| Compound | Space group | System | Functional | Remark | Result |
|---|---|---|---|---|---|
| ilmenite CdSnO3 | R-3 | neutral Sn vacancy, 30-atom cell | DFT-LDA | - | net spin moment of the cell 4 μB; largest spin moment on one atom 0.470 μB |
| LiCu3Al4O8 | C2, monoclinic | substitutional Zn on the Al site (ZnAl) (site 1 of 3), 1 of 8 replaced | GGA-PBEsol | - | net spin moment of the cell 0.999 μB; largest spin moment on one atom 0.274 μB |
| WZ AlAs | - | neutral Al vacancy (VAl), supercell of 36 atoms | DFT-LDA | - | net spin moment of the cell 1.073 μB; largest spin moment on one atom 0.168 μB |
| Ge2SbAlTe5 | P3m1 | neutral Te-on-Al antisite, 36-atom cell | HSE | doubtful | net spin moment of the cell 1 μB |
| KBBF (KBe2BO3F2) | - | substitutional Ge on the B site (GeB), 1 of 4 replaced | TPSS | - | net spin moment of the cell 1 μB; largest spin moment on one atom 0.339 μB |
| LiH | Fm-3m, cubic | substitutional Pb on the Li site (PbLi), 1 of 27 replaced | r2SCAN+rVV10 | doubtful | net spin moment of the cell 0.092 μB; largest spin moment on one atom 0.004 μB |
| WMo3SeTe7 | P3m1, trigonal | substitutional P on the Te site (PTe) (site 5 of 7), 1 of 28 replaced | rVV10 | doubtful | net spin moment of the cell 0.104 μB; largest spin moment on one atom 0.013 μB |
| MgZn3O4 | Cm, monoclinic | neutral Zn vacancy (VZn) (site 1 of 3), (11-20)-oriented, in-plane biaxial strain of -2.4%, supercell size 32 atoms | DFT-LDA | doubtful: the moment doesn't fit the electron count, so bands are partly filled on this k-mesh | net spin moment of the cell 1.875 μB; largest spin moment on one atom 0.345 μB |
| RbLaS2 | R-3m, rhombohedral | neutral La on the Rb site (LaRb), (0001)-oriented, in-plane biaxial strain of -2%, supercell size 28 atoms | rSCAN | doubtful | net spin moment of the cell 0.253 μB; largest spin moment on one atom 0.046 μB |
| Li4PbSe2I2 | P4/mmm, tetragonal | substitutional S on the I site (SI) (8-fold site), with 25% sulfur | LAK | - | net spin moment of the cell 1 μB; largest spin moment on one atom 0.149 μB |
| KIF4 | Fmmm, orthorhombic | substitutional Te on the I site (TeI), 1 of 4 replaced | GGA-PBEsol | - | net spin moment of the cell 1 μB; largest spin moment on one atom 0.384 μB |
| NaI | Fm-3m | neutral I vacancy, 32-atom cell | GGA-PBEsol | - | net spin moment of the cell 1 μB; largest spin moment on one atom 0.010 μB |
| LiAgO | P-42m, tetragonal | neutral Li vacancy (VLi), supercell of 24 atoms | GGA-PBE | doubtful | net spin moment of the cell 0.346 μB; largest spin moment on one atom 0.045 μB |
| CuCrS2 | R3m | neutral S vacancy (4-fold site), 28-atom cell | GGA-PBEsol | - | net spin moment of the cell 21 μB; largest spin moment on one atom 2.890 μB |
| BaSnZr2O6 | Pmm2, orthorhombic | substitutional Bi on the Sn site (BiSn), 1 of 4 replaced | r2SCAN+rVV10 | - | net spin moment of the cell 1 μB; largest spin moment on one atom 0.171 μB |
| Ga3Al4As4Sb3 | Cm | Sn substituting for Al (site 3 of 4), 1 in 12 | GGA-PBE | doubtful | net spin moment of the cell 0.250 μB; largest spin moment on one atom 0.044 μB |
| In3GaSe2S2 | P3m1, trigonal | substitutional Br on the S site (BrS) (site 2 of 2), 1 of 8 replaced | PBE+D3(BJ) | doubtful: the moment doesn't fit the electron count, so bands are partly filled on this k-mesh | net spin moment of the cell 0.556 μB; largest spin moment on one atom 0.034 μB |
| In2GaP3 | P3m1, trigonal | neutral P vacancy (VP) (next to 1 Ga and 3 In), supercell of 24 atoms | r²SCAN | doubtful: the moment doesn't fit the electron count, so bands are partly filled on this k-mesh | net spin moment of the cell 0.774 μB; largest spin moment on one atom 0.089 μB |
| CdTe | P3m1, trigonal | neutral Cd vacancy (VCd), supercell of 36 atoms | GGA-PBEsol | doubtful | net spin moment of the cell 0.454 μB; largest spin moment on one atom 0.037 μB |
| GaSe | P-6m2 | Fe substituting for Ga (site 2 of 2), 1 in 16 | PBE+D3(BJ) | - | net spin moment of the cell 3.001 μB; largest spin moment on one atom 2.820 μB |
| WMoSTe3 | P-3m1, trigonal | substitutional Bi on the Te site (BiTe) (site 1 of 3), 1 of 18 replaced | DFT-LDA | doubtful | net spin moment of the cell 0.197 μB; largest spin moment on one atom 0.042 μB |
| Al5GaN6 | P31m, trigonal | neutral Al vacancy (VAl) (site 2 of 2), supercell of 36 atoms | r²SCAN | - | net spin moment of the cell 3 μB; largest spin moment on one atom 0.474 μB |
| TeO3 | R-3c, rhombohedral | substitutional N on the O site (NO), 1 of 24 replaced | GGA-PBE | - | net spin moment of the cell 1 μB |
| Y2ScInN4 | I4/mmm, tetragonal | neutral Y vacancy (VY), supercell of 32 atoms | r²SCAN | doubtful: the moment doesn't fit the electron count, so bands are partly filled on this k-mesh | net spin moment of the cell 2.58 μB; largest spin moment on one atom 0.296 μB |
| In3P2As | P3m1, trigonal | substitutional Si on the P site (SiP) (site 2 of 2), 1 of 8 replaced | DFT-LDA | doubtful | net spin moment of the cell 0.000 μB; largest spin moment on one atom 0.000 μB |
| SnP2O6 | R3, rhombohedral | substitutional Si on the P site (SiP) (site 1 of 2), with 25% silicon | r2SCAN+D3(BJ) | - | net spin moment of the cell 1 μB; largest spin moment on one atom 0.151 μB |
| Cu2InGaO4 | P-3m1, trigonal | neutral Ga vacancy (VGa), supercell of 32 atoms | PBE+D3(BJ) | - | net spin moment of the cell 3 μB; largest spin moment on one atom 0.233 μB |
| Sr3SeTe2 | P-6m2 | neutral Se vacancy, 24-atom cell | GGA-PBEsol | doubtful | net spin moment of the cell 0.170 μB; largest spin moment on one atom 0.003 μB |
| AlN | - | neutral Al vacancy (VAl) in a sheet, supercell of 32 atoms | GGA-PBEsol | - | net spin moment of the cell 3 μB; largest spin moment on one atom 0.577 μB |
| GeBi2Sb2Te7 | P-3m1, trigonal | neutral Te on the Sb site (TeSb), supercell of 36 atoms | rev-vdW-DF2 | doubtful | net spin moment of the cell 0.142 μB; largest spin moment on one atom 0.019 μB |
| LiIO3 | P63, hexagonal | neutral F interstitial (F_i), supercell of 30 atoms | BLYP | doubtful | net spin moment of the cell 0.118 μB; largest spin moment on one atom 0.063 μB |
| 2H-WSe2 | P63/mmc | Bi substituting for W, 1 in 8 | DFT-LDA | doubtful | net spin moment of the cell 0.001 μB; largest spin moment on one atom 0.000 μB |